Within r²SCAN+rVV10, an Au dopant on a Ge site in ordered GeSe0.25S0.75 in P-1 (chemically ordered alloy, 2i lattice site, coordination shell of 2 S and 1 Se with mean radius 2.48 Å) is found to have a minimum Au–Ge interatomic distance in charge state -3 of 2.50 angstrom and an Au off-site displacement, q = -3 of 0.64 angstrom.